Computed values

Crystal; System; Functional; Remark; Energy relative to the polar orthorhombic Pca2_1 film [meV per formula unit]
tetragonal (P42/nmc) Hf0.5Zr0.5O2 with Ba on 3.12% of the cation sites and compensating vacancies on 1.56% of the O sites; clamped to the polar phase's (111) plane at 0% biaxial strain, in its own lowest orientation, one quasi-random Zr16Hf15BaO63 cell; DFT (LDA); "the same calculation in r2SCAN+rVV10 missed its lab check; the tetragonal cell is distorted, and is tetragonal only on average"; 27.5
barium-doped tetragonal HfO2 (space group P42/nmc) with Ba on 6.25% of its cation sites and compensating vacancies on 3.12% of its O sites; epitaxially strained to the (001) plane of the polar phase at 0% biaxial strain, in its own lowest-energy orientation, single Hf30Ba2O62 SQS; DFT-r2SCAN; "the same calculation in r2SCAN+rVV10 missed its lab check; the tetragonal cell is distorted, and is tetragonal only on average"; 21.0
Sr-doped polar orthorhombic Hf0.5Zr0.5O2 (Pca2₁) with Sr on 3.12% of cation sites and charge-compensating vacancies on 1.56% of O sites; epitaxially strained to the (111) plane of the polar phase at +3% biaxial strain, in its own lowest-energy orientation, single Zr16Hf15SrO63 SQS; DFT (LDA); not checked against measurements; 0.0
orthorhombic antipolar HfO2 (space group No. 61, Pbca) containing indium on 6.25% of its cation sites and charge-balancing oxygen vacancies on 1.56% of its O sites; epitaxially strained to the (001) plane of the polar phase at 0% biaxial strain, in its own lowest-energy orientation, single Hf30In2O63 SQS; DFT (LDA); not checked against measurements; -12.4
antipolar orthorhombic (Pbca) HfO2 with Gd on 12.5% of the cation sites and compensating vacancies on 3.12% of the O sites; clamped to the polar phase's (111) plane at 0% biaxial strain, in its own lowest orientation, one quasi-random Hf28Gd4O62 cell; DFT-r2SCAN; not checked against measurements; -3.4
polar orthorhombic (Pca21) ZrO2 with Nd on 6.25% of the cation sites and compensating vacancies on 1.56% of the O sites; clamped to the polar phase's (001) plane at 0% biaxial strain, in its own lowest orientation, one quasi-random Zr30Nd2O63 cell; r²SCAN+rVV10; not checked against measurements; 0.0
polar orthorhombic (Pca21) Hf0.5Zr0.5O2 with Zn on 3.12% of the cation sites and compensating vacancies on 1.56% of the O sites; clamped to the polar phase's (111) plane at +2% biaxial strain, in its own lowest orientation, one quasi-random Zr16Hf15ZnO63 cell; DFT-r2SCAN; not checked against measurements; 0.0
Ca-doped monoclinic Hf0.5Zr0.5O2 (P21/c) with Ca on 6.25% of cation sites and charge-compensating vacancies on 3.12% of O sites; epitaxially strained to the (001) plane of the polar phase at -2% biaxial strain, in its own lowest-energy orientation, single Hf15Zr15Ca2O62 SQS; r²SCAN+rVV10; not checked against measurements; -11.7